Computed values

crystal  symmetry  case  theory  remark  result
reduced-density amorphous InGaZnO4 (ρ = 5.53 g cm⁻³)  -  O atom (neighbours Ga at 1.84 Å (which has 4 O), In at 2.06 Å (5 O), In at 2.15 Å (4 O); 3.1 Å from the defect) at an O vacancy (charge +1; the missing O was bonded to 2 In and 1 Ga; nearest metals In at 2.0 Å, In at 2.2 Å, Ga at 2.8 Å, Zn at 3.8 Å and Zn at 4.0 Å)  HSE06 on r2SCAN geometries  not checked against measurements; a learned potential made the glass; this form is never the stable one in HSE06  isotropic ¹⁷O hyperfine coupling -73.2 MHz; principal ¹⁷O hyperfine value (smallest in size) -59.8 MHz; principal ¹⁷O hyperfine value (middle in size) -60.0 MHz; principal ¹⁷O hyperfine value (largest in size) -99.8 MHz
an isolated pair of neutral Co and Y atoms  -  lowest electronic state found  scalar-relativistic r2SCAN  -  highest occupied orbital energy (0.6 Å apart) -3.24 eV; highest occupied orbital energy (0.7 Å apart) -3.52 eV; highest occupied orbital energy (0.8 Å apart) -3.67 eV; highest occupied orbital energy (0.9 Å apart) -3.68 eV; highest occupied orbital energy (1 Å apart) -3.62 eV; highest occupied orbital energy (1.1 Å apart) -3.57 eV
gas-phase dissociative electron attachment e⁻ + AlMe2(OtBu) → AlMe(OtBu)⁻ + CH3  -  -  B2GP-PLYP-D3(BJ)//ωB97X-D3(BJ)  not checked against measurements  thermochemical threshold energy at 0 K 2.48 eV
gas-phase reaction SbH2(NH2) → SbH + NH3  -  -  PBE0-D3(BJ)  -  magnitude of the transition state's imaginary frequency 1585 cm-1; Sb-H distance in the transition state (breaking bond) 1.809 Å; Sb-N distance in the transition state (breaking bond) 2.218 Å; N-H distance in the transition state (forming bond) 1.450 Å
monoclinic ZrO2  P21/c  vacancy of O, on the O site with 4 Zr neighbours at a mean 2.21 Å, net spin 1 μB at charge +1 and 0 μB at charge 0, in a metastable form at charge +1  HISS  this method missed its lab check  transition level above valence band (+1/0) 4.33 eV; transition level below conduction band (+1/0) 1.81 eV
polar orthorhombic (Pca21) Hf0.5Zr0.5O2 with Ce on 6.25% of the cation sites  -  (111) film at +2% biaxial strain, one quasi-random Hf15Zr15Ce2O64 cell, uniform polarization reversal through the tetragonal structure  PBEsol  not checked against measurements; the tetragonal structure is distorted  switching barrier 33.5 meV per formula unit; energy of the reversed state relative to the start, with the dopants left in place -4.2 meV per formula unit; spontaneous polarization (half the charge switched along c) 46.2 μC/cm²
amorphous In-Ga-Zn-O (In:Ga:Zn = 10:1:1)  -  O atom (bonded to 3 In and 1 Zn; 3.79 Å from the defect) at interstitial H (charge -1; as a hydroxyl; nearest metals Ga at 2.4 Å, In at 2.4 Å, Zn at 2.6 Å, In at 2.8 Å and In at 3.1 Å)  LAK on r2SCAN geometries  such values missed their lab check; a learned potential made the glass; metals trap two of the electrons, and in HSE06 such forms are almost never as stable as charge +1; includes a lasting rearrangement of the glass  quadrupole coupling C_Q of ¹⁷O -0.87 MHz
amorphous SiO2 with one OH group to six Si (modelled as Si36O75H6)  -  reaction Si-O + HCl → Si-Cl + H-O of one molecule with one Si-O bond, at one 1.61 Å bond picked for a low transition state, with the attacked Si bonded to 4 O, and the leaving O to 2 Si at an angle of 140° to the bond  PBE0-D3(BJ) on r2SCAN+rVV10 geometries  the same calculation in r2SCAN+rVV10 missed its lab check on reaction energies; the glass is a bond-switching model  reaction energy (from the free gas and the empty glass, negative if favourable) 0.28 eV
gaseous SiH2ClN(C(CH3)(NCH3))(CH3)  -  -  ωB97X-D3(BJ)  -  dipole moment 6.37 D
interstitial H in amorphous In-Ga-Zn oxide (In:Ga:Zn = 2:1:1)  -  mean over sites, Fermi level at the conduction band minimum, against ½H2  r²SCAN  a learned potential made the glass; not checked against measurements  formation energy (charge +1) -0.97 eV; formation energy (charge -1, counting only the hydride at -1) 1.38 eV
gaseous (di-sec-butylamino)silane (SiH3(NsBu2))  -  C atom (bonded to 3 H and C; C-C 1.52 Å; one of 2 alike), isolated molecule  r2SCAN ΔSCF on r2SCAN+rVV10 geometries  -  core-level C 1s binding energy (from the vacuum level, calibrated to one measured line) 290.30 eV; core-level C 1s binding-energy shift (relative to C bonded to 4 H in gaseous CH4) -0.54 eV; initial-state part of the C 1s shift (relative to C bonded to 4 H in gaseous CH4) 0.20 eV; final-state (screening) part of the C 1s shift (relative to C bonded to 4 H in gaseous CH4) -0.74 eV
unimolecular decomposition GeCl2⁻ → Cl⁻ + GeCl in vacuum  -  -  ωB97M-V//ωB97X-D3(BJ)  not checked against measurements  dissociation energy at 0 K 1.90 eV
layered Al-doped Pca2₁ HfO2, Al on 6.25% of cation sites filling adjacent cation planes ⊥ b in turn, with compensating vacancies on 1.56% of O sites  -  zero stress, Hf30Al2O63 supercell, homogeneous polarization switching via the tetragonal phase  LDA  the same calculation in r2SCAN+rVV10 missed its lab check; real films switch at far lower fields  intrinsic coercive field from the path's steepest slope (forward) 11.1 MV/cm; intrinsic coercive field from the path's steepest slope (backward) 6.5 MV/cm
4H-SiC  -  substitutional phosphorus impurity at the carbon site adjacent to a vacancy on the carbon sublattice, 4H polytype, charge +2, spin 1/2, on the quasi-cubic site of C and the quasi-cubic site of C, about C1 symmetry, nucleus: C with 4 Si at 1.87 to 1.90 Å, 4.96 Å from the atom with the most spin, mean of 2 alike  r2SCAN on HSE06 geometries  -  net spin on the atom (in its Voronoi cell) 0.033 electrons
Al  Fm-3m  N trapped at a vacancy, N at a site neighboring 4 Al  r²SCAN  -  Bader charge of N -2.46 e; Bader volume of N 15.5 Å³
YAG (Y3Al5O12)  Ia-3d  interstitial boron atom  r²SCAN  -  Bader charge of the B atom (defect charge +3) 2.40 e; Bader charge of the B atom (defect charge +1) 0.86 e; Bader charge of the B atom (defect charge 0) 0.37 e
bare TiN(100)  -  Si2Cl6 adsorbed, 1.16 nm² cell  transition-state theory on rev-vdW-DF2//r2SCAN+rVV10  not checked against measurements; the adsorbed molecule has a nearly broken bond  Arrhenius activation energy of molecular desorption (250 °C) 2.75 eV; log10 of the rate constant of molecular desorption in s⁻¹ (150 °C) -15.1; log10 of the rate constant of molecular desorption in s⁻¹ (250 °C) -8.8; log10 of the rate constant of molecular desorption in s⁻¹ (350 °C) -4.5; log10 of the rate constant of molecular desorption in s⁻¹ (450 °C) -1.5
nitrogen at the coincidence interface joining Ru(0001) to β-Si3N4(0001)  -  1 solute per 1.58 nm², 25:3 surface unit cell match, twist angle 30°, Si3N4 strain 2.6% and 2.6%  PBEsol  not checked against measurements; an idealized interface, with no sites tried inside the Si3N4  segregation energy from an interstitial site in bulk Ru (negative if bound) (most stable site) -2.05 eV
gas-phase negative ion formation via e⁻ + SiHClI → SiClI + H⁻  -  -  CCSD(T)//ωB97X-D3(BJ)  not checked against measurements  thermochemical threshold energy at 0 K 1.33 eV
*RuO2 → *RuO + *O on Ru(0001) predosed with carbon to 3.9 atoms nm⁻²  -  cell cross-section 1.02 nm^2  rev-vdW-DF2  this method missed its lab check on clean surfaces' barriers; the layer rearranges into a higher form than its reference, and a lower one may exist; the search may have missed a lower arrangement of the layer  reverse activation barrier from the separately adsorbed products 0.44 eV
MoOF* → MoF* + O* on Mo(321)  -  -  non-spin-polarized r2SCAN+rVV10//rev-vdW-DF2  the same calculation in rev-vdW-DF2 missed its lab check; these minima needn't be the lowest  forward barrier from the local minimum just before the transition state 0.236 eV; reverse barrier from the local minimum just after the transition state 0.623 eV
reaction Zn(iPr-amd)* → Zn* + iPr-amd* on Co(0001)  -  iPr-amd: N,N'-diisopropylacetamidinate  r2SCAN+rVV10//rev-vdW-DF2  this method puts whole depositions too far uphill  reaction energy (each species adsorbed separately) -0.08 eV
interstitial C at the metastable form of the coincidence interface of IrAl(110) with O-terminated α-quartz SiO2(0001)  -  most stable interstitial site, one solute atom per 1.27 nm², matched at 10:6 surface cells, rotated by 0°, SiO2 strained by 1.4% and -0.6%  r²SCAN  not checked against measurements; an idealized interface, with no sites tried inside the SiO2; the partner has distorted; the clean interface may be only metastable; the host has moments that may be an artifact  segregation energy from an interstitial site in bulk IrAl (negative if bound) -5.11 eV
4H-SiC (P63mc) with a substitutional N concentration of 1.0×10²¹/cm³ (2.08% of C lattice sites)  -  periodically repeated neutral dopants, k site coordinated by 4 Si, r2SCAN lattice constants of the pristine host, site symmetry 3m, no SOC  HSE06 on r2SCAN geometries  not checked against measurements; another form is close in energy, and other methods may prefer it  band velocity relative to the undoped band's (corrected for the array's band folding, at the Fermi surface) 1.03; spectral weight kept by the unfolded band (at the Fermi surface) 98 %; share of the band on N (at the Fermi surface) 3.0 %; share of the band on the replaced atom before doping (at the Fermi surface) 0.9 %